Ru(0001) with a quarter monolayer of atomic oxygen adsorbed at hcp hollows in a (2×2) arrangement, surface Ru atom (bonded to O and 9 Ru, and to Mo of the adsorbate; 1.1 Å below the adsorbate-free surface's top heavy atom) beside reacted MoOCl4 (split into Cl3MoO (on O and Ru) and Cl (on Ru)), coverage 0.99 per nm² by PBEsol ΔSCF on r2SCAN+rVV10 geometries (remark: its lab check passed, but had no case like this; other products may be lower) -> Ru 3d5/2 binding energy (referenced to the Fermi level, calibrated to one measured line) 280.03 eV, E_B(Ru 3d5/2) − E_B(substrate Ru 3d5/2) 0.03 eV
bare RuAl(110), surface Ru atom (bonded to 6 Al and 4 Ru, and to I of the adsorbate; 0.1 Å above the adsorbate-free surface's top heavy atom; one of 2 alike) beside intact adsorbed SiH2I2, coverage 1.00 per nm² by PBEsol ΔSCF on r2SCAN+rVV10 geometries (remark: its lab check passed, but had no case like this; its calibration, in a metal, may not carry over; at best metastable, as a reacted form is lower) -> Ru 3d5/2 binding energy (referenced to the Fermi level, calibrated to one measured line) 278.80 eV